Calculated properties

YInTe2 (R-3m, #166) by r²SCAN+rVV10 => volume per atom 33.3 Å3/atom